Computed values

1. α-cristobalite SiO2(101) with 4.9 single silanols per nm², O atom (in C6H18HfN3OZn; bonded to Hf and Zn; accepting an H bond from O) of the adsorbed product of the step Zn-O-H* + Hf(NMe2)4 → Zn-O-Hf(NMe2)3* + HNMe2 (earlier: ZnMe2 binds at O-H and loses Me as CH4, then H2O replaces the grafted group's Me with OH, releasing CH4), coverage 0.61 per nm²: HSE06 ΔSCF on r²SCAN+rVV10 geometries (remark: its lab check passed, but had no case like this; the product may have lower forms) O 1s BE (vs. E_vac of the adsorbate-free surface, one-point calibration to experiment) 535.49 eV, O 1s relative binding energy (substrate line set to zero) -2.46 eV